Crystal & Symmetry & Functional & Result \\
\hline
MgCu2Si2 & I4/mmm & DFT (r2SCAN) & energy above competing phases 80 meV/atom \\
tetragonal PbSe$_2$F$_{10}$ & P$\bar{4}$m2 & DFT (r2SCAN) & energy of formation -1.94 eV/atom \\